- Mg3Si2Se6 [P-31c]: r²SCAN+rVV10 shear modulus of elasticity 30 GPa, Young's modulus E 75 GPa
- Ti6O2N [P-31m]: r2SCAN shear modulus of elasticity 102 GPa, Young's modulus E 263 GPa